r2SCAN-D4//PBE0-D3(BJ) predicts that the gas-phase reaction Hf(NHEt)(NMe2)3 → Hf(NH2)(NMe2)3 + C2H4 (remark: not checked against measurements) has a single-step enthalpy barrier at 298 K of 263.3 kJ/mol.
PW6B95-D3(BJ)//ωB97X-D3(BJ) predicts that the homogeneous gas reaction in which TaF$_{5}$ and SiCl$_{4}$ swap ligands to yield TaClF$_{4}$ and SiCl$_{3}$F (remark: not checked against measurements) has an enthalpy of activation at 298 K (singlet pathway, from separated reactants) of 48.4 kJ/mol.
r2SCAN-D4//PBE0-D3(BJ) predicts that the gas-phase reaction SiHMe3 + H2O → SiHMe2(OH) + CH4 (remark: not checked against measurements; the barrier from the reactants' complex may be much higher) has a one-step barrier height in enthalpy at 298 K with respect to the free reactants of 175.6 kJ/mol.
RPBE//PBE0-D3(BJ) predicts that the gas-phase reaction CH2CHOH → C2H2 + H2O (remark: the same calculation in ωB97M-V missed its lab check on main-group barriers) has a single-step activation enthalpy at 298 K of 310.4 kJ/mol.
r2SCAN-D4//ωB97M-V predicts that the gas-phase reaction TaF4(OiPr) → TaHF4 + Me2CO (remark: not checked against measurements; the saddle lies below the separated products) has a single-step enthalpy barrier at 298 K of 155.4 kJ/mol.
r2SCAN-D4//ωB97X-D3(BJ) gives the gas-phase ligand exchange TaCl5 + SiH2Cl2 → TaHCl4 + SiHCl3 (remark: not checked against measurements) an enthalpy of activation at 298 K (singlet pathway, from separated reactants) of 64.7 kJ/mol.
optB88-vdW//ωB97M-V gives the gas-phase reaction SiH3Br → SiH2 + HBr (remark: the same calculation in ωB97M-V missed its lab check on main-group barriers; the saddle lies below the separated products) a single-step activation enthalpy at 298 K of 264.8 kJ/mol.
PBE0-D3(BJ)//ωB97X-D3(BJ) gives the gas-phase silylation Si(CH3)4 + SiH4 → CH3Si(CH3)2SiH3 + CH4 (remark: not checked against measurements) an enthalpy of activation at 298 K (singlet pathway, from separated reactants) of 299.2 kJ/mol.